Calculated properties

With r²SCAN, we obtain for La4InGa3 in R-3m a lattice parameter along the a axis of 5.399 Å, a c-axis lattice parameter of 26.46 Å, a density of 6.560 g/cc, a mean nearest-neighbour (NN) spacing of 3.238 Å and a closest atom–atom distance of 3.181 Å.

Calculations on Sr4GeSeI2 in P2/m with B3LYP yield a calculated maximum bandgap in the neighbourhood of the Fermi energy of 1.142 eV and a calculated highest occupied to lowest unoccupied eigenvalue gap of 1.142 eV.

With r²SCAN, we obtain for the (100) surface plane of KLiS in P4/nmm (film thickness 8.5 Å) a calculated band-gap energy of 2.91 eV.

With SevenNet-l3i5 (machine-learned potential), we obtain for Ni3Sn2 in R-3m an elastic stiffness constant C44 of 34.34 GPa, a Poisson's ratio (Voigt–Reuss–Hill average) of 0.352, an aggregate compressional wave velocity VP of 4.378 km/s, a transverse sound velocity vt of the polycrystalline aggregate of 2.090 km/s and a Debye temperature (elastic) of 279.7 K.

With optB88-vdW, we obtain for a neutral molybdenum-on-tungsten antisite defect in WMoGeSi3 in P4mm (24-atom simulation cell, with respect to the elemental phases) (remark: doubtful: it includes the strain energy of another functional's geometry) a formation energy E_f of -0.48 eV.

With r2SCAN+D3(BJ), we obtain for a nanosheet of In4Ga2Te3Se3 in Cm (thickness 1 layer) an energy of cleavage of 0.26 J/m^2.

Calculations on the (110) surface of Ga4SiO8 in C2/m (8.5 Å film) with PBEsol+D3(BJ) yield an electron affinity χ of 5.11 eV.

Calculations on a neutral C interstitial in PdSbSe in P213 (24-atom cell) with r²SCAN yield an electronic DOS in a window of about ±0.4 eV centered on the Fermi energy of 0.424 states/eV per atom.